Calculated properties

beta-SnSe in Cmcm (-1% uniaxial strain along [100]) was studied in LDA (VWN) (remark: doubtful: the k-points may have missed a band edge, or a crossing of bands), where its calculated E$_{gap}$ equals 0.3 eV. Measurements on unstrained SnSe (B29, Pnma) find a band gap of 0.88 eV.
Within MS2, Al2 Co1 Ni2 Ti1 in Amm2 is found to have a calculated E$_{gap}$ of 0.0 eV.
Within GGA-PBE, K6 Nb1 O16 Ta1 in C2 (-3% biaxial strain in the (001) plane, other dimensions held) (remark: doubtful) is found to have a m$_e$* of 3.68 m_0.
Within PET-OMat-S (machine-learned potential), Cu2 O2 Sr1 in I4$_1$/amd (-2% biaxial strain in the (110) plane) is found to have an energy difference ΔE with respect to the unstrained lattice of 5.182 meV/atom and a ⟨σ$_∥$⟩ (tension positive) of -2.773 GPa.
MoGeSi in I4mm (+0.8% biaxial strain in the (001) plane) was studied in GGA-PBEsol, where its energy difference ΔE with respect to the unstrained lattice equals 2.358 meV/atom and its ⟨σ$_∥$⟩ (tension positive) equals 3.483 GPa.
Cd1 Hg2 Te6 Zn3 in Cm was studied in GGA-PBEsol (remark: doubtful: the gap is so narrow that the bands may be inverted), where its m$_e$* equals 0.03 m_0.
Within SevenNet-0 (machine-learned potential), N1 Nb1 Ta1 in P4/nmm (+1.6% uniaxial strain along [110]) is found to have an energy difference ΔE with respect to the unstrained lattice of 1.907 meV/atom and a uniaxial stress σ (positive in tension) of 2.900 GPa.
A sheet of NiO (on the lattice of CuO) was studied in GGA-PBEsol, where its average nearest-neighbor distance ⟨d$_{NN}$⟩ equals 1.907 Å, its thickness between the outermost atoms equals 0.000 Å and its mean distance between the nickel site and the 4 closest atoms equals 1.907 Å.